DFT results

| formula | symmetry | system | method | remark | γ$_{surf}$ [J/m2] | measured |
|---|---|---|---|---|---|---|
| (110) AsGa surface | - | 4.1 Å slab | rSCAN | doubtful: it includes the strain energy of another functional's geometry | 0.56 | surface energy 0.73 J/m² (single crystal, (110) face, indentation bend fracture) |
| (110) B1 BaS surface | - | 9.1 Å slab | PBEsol+D3(BJ) | - | 0.94 | - |
| Ni2GaBi | Pmc21 | (010) surface, 6.0 Å film | PBEsol | - | 0.68 | - |
| (11$\bar{2}$0) AlAsInSb surface | R3m | 7.9 Å slab | LDA | - | 0.53 | - |
| (001) rock-salt OZn surface | Fm$\bar{3}$m | 4.3 Å slab | MACE-MPA-0 (machine-learned potential) | - | 0.65 | - |
| (100) ordered Hf$_{0.5}$Zr$_{0.5}$N surface | Pmmn | 4.7 Å slab | PET-OMAD-S (machine-learned potential) | - | 2.56 | - |
| (11$\bar{2}$0) In$_{2}$NP surface | P3m1 | 5.8 Å slab | PBE | - | 0.53 | - |
| (100) ordered InSe$_{0.5}$S$_{0.5}$ surface | Pmn2$_{1}$ | 8.2 Å slab | SCAN | doubtful: it includes the strain energy of another functional's geometry | 0.51 | - |
| WAs2 | C2/m | (100) surface, 11.9 Å film | PBEsol | - | 1.36 | - |
| (10$\bar{1}$0) F$_{6}$Li$_{2}$Sn surface | P$\bar{3}$1m | 8.7 Å slab | r2SCAN | - | 0.37 | - |
| TiNb2N3 | Cmcm | (010) surface, 22.9 Å film | r2SCAN | - | 2.22 | - |
| (010) B27 SiTi surface | - | 5.4 Å slab | PBEsol | - | 2.17 | - |
| (100) alpha-cristobalite O$_{2}$Si surface | P4$_{1}$2$_{1}$2 | 7.6 Å slab | non-SCC DFTB (tight binding) | - | 0.56 | O2Si (amorphous): mean surface energy 0.259 J/m² (296 K, surface in air, HF solution calorimetry) |
| (11$\bar{2}$0) AuInTe$_{2}$ surface | R3m | 9.1 Å slab | PET-OMat-S (machine-learned potential) | - | 0.11 | - |
| (11$\bar{2}$0) AsIZn$_{2}$ surface | P3m1 | 8.3 Å slab | PBE | doubtful: it includes the strain energy of another functional's geometry | 0.18 | - |
| (001) Mo$_{2}$W$_{5}$ surface | C2/m | 15.8 Å slab | PET-OMat-S (machine-learned potential) | - | 3.22 | - |
| tetragonal BeCdSn2P4(100) slab | I-4 | 5.7 Å thick | PBE | - | 0.59 | - |
| (010) CN$_{2}$NbZr$_{2}$ surface | Imm2 | 9.0 Å slab | r2SCAN+rVV10 | doubtful: it includes the strain energy of another functional's geometry | 1.82 | - |
| (100) AlIn$_{2}$N$_{5}$Sc$_{2}$ surface | C2/m | 4.6 Å slab | PBE | doubtful: it includes the strain energy of another functional's geometry | 2.26 | - |
| TiNiGeSi | Pmn21 | (100) surface, 3.8 Å film | r2SCAN | - | 1.31 | - |
| Si5C3Ge2 | C2 | (100) surface, 15.3 Å film | LDA | doubtful: it includes the strain energy of another functional's geometry | 1.99 | - |
| Ni4InSb | P-6m2 | (11-20) surface, 6.3 Å film | PET-OMat-S (machine-learned potential) | - | 1.02 | - |
| (110) B2 AlRu surface | Pm$\bar{3}$m | 10.6 Å slab | r2SCAN+D3(BJ)+SOC | doubtful: it includes the strain energy of another functional's geometry | 2.89 | - |
| (0001) Ni3Sn-type MoRh$_{3}$ surface | - | 8.7 Å slab | PBEsol | doubtful: it includes the strain energy of another functional's geometry | 2.72 | - |